formula	symmetry	theory	remark	result
ZrInCoS$_{3}$	Cmcm, no. 63	r2SCAN shifted to the HSE06 gap	-	calculated absorption threshold measured from the band-gap energy 0.17 eV; direct-transition absorption onset at α = 10 × 10⁴ cm⁻¹ 1.75 eV; direct-transition absorption coefficient α(589 nm) 23 per μm; maximum theoretical PV efficiency for a 0.5-micrometer-thick absorber (direct absorption only) 26.9 %
Tl$_{6}$SCl$_{4}$	P4/mnc, no. 128	r2SCAN+rVV10 shifted to the HSE06 gap	-	calculated absorption threshold measured from the band-gap energy 0.23 eV; direct-transition absorption onset at α = 10 × 10⁴ cm⁻¹ 2.96 eV; direct-transition absorption coefficient α(589 nm) 0.00 per μm; maximum theoretical PV efficiency for a 0.5-micrometer-thick absorber (direct absorption only) 14.3 %
Tb$_{3}$PmLi$_{4}$Te$_{8}$	R$\bar{3}$m, no. 166	r2SCAN+rVV10 shifted to the HSE06 gap	4f levels left out	calculated absorption threshold measured from the band-gap energy 1.25 eV; direct-transition absorption onset at α = 10 × 10⁴ cm⁻¹ 2.75 eV; direct-transition absorption coefficient α(589 nm) 0.060 per μm; maximum theoretical PV efficiency for a 0.5-micrometer-thick absorber (direct absorption only) 5.7 %
In$_{5}$IBr$_{4}$	C2/m, no. 12	r2SCAN+rVV10 shifted to the HSE06 gap	-	calculated absorption threshold measured from the band-gap energy 0.10 eV; direct-transition absorption onset at α = 10 × 10⁴ cm⁻¹ 2.24 eV; direct-transition absorption coefficient α(589 nm) 7.4 per μm; maximum theoretical PV efficiency for a 0.5-micrometer-thick absorber (direct absorption only) 27.5 %
CdSrAsF	P4/nmm, no. 129	r2SCAN shifted to the HSE06 gap	-	calculated absorption threshold measured from the band-gap energy 0.03 eV; direct-transition absorption onset at α = 10 × 10⁴ cm⁻¹ 2.52 eV; direct-transition absorption coefficient α(589 nm) 4.3 per μm; maximum theoretical PV efficiency for a 0.5-micrometer-thick absorber (direct absorption only) 28.2 %
RhBaCsO$_{3}$	C2/m, no. 12	r2SCAN shifted to the HSE06 gap	-	calculated absorption threshold measured from the band-gap energy 0.74 eV; direct-transition absorption onset at α = 10 × 10⁴ cm⁻¹ 2.93 eV; direct-transition absorption coefficient α(589 nm) 0.30 per μm; maximum theoretical PV efficiency for a 0.5-micrometer-thick absorber (direct absorption only) 11.3 %
U$_{3}$RhCs$_{2}$O$_{12}$	R$\bar{3}$m, no. 166	r2SCAN shifted to the HSE06 gap	-	calculated absorption threshold measured from the band-gap energy 0.01 eV; direct-transition absorption onset at α = 10 × 10⁴ cm⁻¹ 1.61 eV; direct-transition absorption coefficient α(589 nm) 0.63 per μm; maximum theoretical PV efficiency for a 0.5-micrometer-thick absorber (direct absorption only) 27.8 %
CoPbRb$_{2}$O$_{4}$	I$\bar{4}$, no. 82	r2SCAN+U shifted to the HSE06 gap	-	calculated absorption threshold measured from the band-gap energy 0.26 eV; direct-transition absorption onset at α = 10 × 10⁴ cm⁻¹ 2.30 eV; direct-transition absorption coefficient α(589 nm) 6.4 per μm; maximum theoretical PV efficiency for a 0.5-micrometer-thick absorber (direct absorption only) 24.3 %
Te$_{3}$Br	P$\bar{1}$, no. 2	r2SCAN+rVV10 shifted to the HSE06 gap	-	calculated absorption threshold measured from the band-gap energy 0.26 eV; direct-transition absorption onset at α = 10 × 10⁴ cm⁻¹ 1.81 eV; direct-transition absorption coefficient α(589 nm) 33 per μm; maximum theoretical PV efficiency for a 0.5-micrometer-thick absorber (direct absorption only) 25.8 %
Ag2SnTe2	C2/c	r2SCAN+rVV10 shifted to the HSE06 gap	-	calculated absorption threshold measured from the band-gap energy 0.43 eV; direct-transition absorption onset at α = 10 × 10⁴ cm⁻¹ 1.24 eV; direct-transition absorption coefficient α(589 nm) 65 per μm; maximum theoretical PV efficiency for a 0.5-micrometer-thick absorber (direct absorption only) 14.0 %
U$_{2}$AgNa$_{3}$Te$_{6}$	C2/m, no. 12	r2SCAN+rVV10 shifted to the HSE06 gap	-	calculated absorption threshold measured from the band-gap energy 0.05 eV; direct-transition absorption onset at α = 10 × 10⁴ cm⁻¹ 1.49 eV; direct-transition absorption coefficient α(589 nm) 13 per μm; maximum theoretical PV efficiency for a 0.5-micrometer-thick absorber (direct absorption only) 30.9 %
TiMn$_{2}$S$_{4}$	C2/m, no. 12	r2SCAN shifted to the HSE06 gap	-	calculated absorption threshold measured from the band-gap energy 0.05 eV; direct-transition absorption onset at α = 10 × 10⁴ cm⁻¹ 0.82 eV; direct-transition absorption coefficient α(589 nm) 56 per μm; maximum theoretical PV efficiency for a 0.5-micrometer-thick absorber (direct absorption only) 22.1 %
PuEr$_{2}$Cs$_{2}$S$_{6}$	C2/m, no. 12	r2SCAN+rVV10 shifted to the HSE06 gap	4f levels left out	calculated absorption threshold measured from the band-gap energy 0.09 eV; direct-transition absorption onset at α = 10 × 10⁴ cm⁻¹ 3.16 eV; direct-transition absorption coefficient α(589 nm) 0.00 per μm; maximum theoretical PV efficiency for a 0.5-micrometer-thick absorber (direct absorption only) 12.7 %
ReRb$_{2}$O$_{2}$F$_{4}$	Cmc2$_{1}$, no. 36	r2SCAN shifted to the HSE06 gap	-	calculated absorption threshold measured from the band-gap energy 0.00 eV; direct-transition absorption onset at α = 10 × 10⁴ cm⁻¹ 6.02 eV; direct-transition absorption coefficient α(589 nm) 0.00 per μm; maximum theoretical PV efficiency for a 0.5-micrometer-thick absorber (direct absorption only) 6.2 %
CsYMnTe3	Cmcm	r2SCAN+rVV10 shifted to the HSE06 gap	-	calculated absorption threshold measured from the band-gap energy 0.22 eV; direct-transition absorption onset at α = 10 × 10⁴ cm⁻¹ 2.66 eV; direct-transition absorption coefficient α(589 nm) 0.00 per μm; maximum theoretical PV efficiency for a 0.5-micrometer-thick absorber (direct absorption only) 12.2 %
TiF$_{3}$	Cmmm, no. 65	r2SCAN+U shifted to the HSE06 gap	-	calculated absorption threshold measured from the band-gap energy 0.44 eV; direct-transition absorption onset at α = 10 × 10⁴ cm⁻¹ 3.23 eV; direct-transition absorption coefficient α(589 nm) 0.00 per μm; maximum theoretical PV efficiency for a 0.5-micrometer-thick absorber (direct absorption only) 5.3 %
BiBaLi	P6$_{3}$/mmc, no. 194	r2SCAN shifted to the HSE06 gap + spin-orbit coupling	-	calculated absorption threshold measured from the band-gap energy 0.17 eV; direct-transition absorption onset at α = 10 × 10⁴ cm⁻¹ 1.55 eV; direct-transition absorption coefficient α(589 nm) 36 per μm; maximum theoretical PV efficiency for a 0.5-micrometer-thick absorber (direct absorption only) 14.7 %
Au$_{2}$KFr	Amm2, no. 38	r2SCAN shifted to the HSE06 gap	-	calculated absorption threshold measured from the band-gap energy 0.23 eV; direct-transition absorption onset at α = 10 × 10⁴ cm⁻¹ 0.95 eV; direct-transition absorption coefficient α(589 nm) 29 per μm; maximum theoretical PV efficiency for a 0.5-micrometer-thick absorber (direct absorption only) 0.1 %
AgAsP$_{2}$Se$_{6}$	R$\bar{3}$, no. 148	r2SCAN+rVV10 shifted to the HSE06 gap	-	calculated absorption threshold measured from the band-gap energy 0.08 eV; direct-transition absorption onset at α = 10 × 10⁴ cm⁻¹ 2.18 eV; direct-transition absorption coefficient α(589 nm) 5.1 per μm; maximum theoretical PV efficiency for a 0.5-micrometer-thick absorber (direct absorption only) 22.9 %
CdWF6	C2/m	r2SCAN+U+rVV10 shifted to the HSE06 gap	-	calculated absorption threshold measured from the band-gap energy 0.48 eV; direct-transition absorption onset at α = 10 × 10⁴ cm⁻¹ 6.33 eV; direct-transition absorption coefficient α(589 nm) 0.00 per μm; maximum theoretical PV efficiency for a 0.5-micrometer-thick absorber (direct absorption only) 4.6 %
Mo2SeS3	P3m1	r2SCAN+rVV10 shifted to the HSE06 gap	-	calculated absorption threshold measured from the band-gap energy 0.81 eV; direct-transition absorption onset at α = 10 × 10⁴ cm⁻¹ 2.11 eV; maximum theoretical PV efficiency for a 0.5-micrometer-thick absorber (direct absorption only) 13.1 %
Zn$_{5}$Te$_{4}$Se	P3m1, no. 156	r2SCAN shifted to the HSE06 gap + spin-orbit coupling	-	calculated absorption threshold measured from the band-gap energy 0.49 eV; direct-transition absorption onset at α = 10 × 10⁴ cm⁻¹ 3.43 eV; direct-transition absorption coefficient α(589 nm) 1.1 per μm; maximum theoretical PV efficiency for a 0.5-micrometer-thick absorber (direct absorption only) 18.2 %
TcCs$_{4}$SiS$_{6}$	P1, no. 1	r2SCAN+rVV10 shifted to the HSE06 gap	-	calculated absorption threshold measured from the band-gap energy 0.10 eV; direct-transition absorption onset at α = 10 × 10⁴ cm⁻¹ 2.50 eV; direct-transition absorption coefficient α(589 nm) 1.6 per μm; maximum theoretical PV efficiency for a 0.5-micrometer-thick absorber (direct absorption only) 17.1 %
BaMoF6	P-1	r2SCAN+U shifted to the HSE06 gap	-	calculated absorption threshold measured from the band-gap energy 2.90 eV; direct-transition absorption onset at α = 10 × 10⁴ cm⁻¹ 5.97 eV; direct-transition absorption coefficient α(589 nm) 0.00 per μm; maximum theoretical PV efficiency for a 0.5-micrometer-thick absorber (direct absorption only) 1.2 %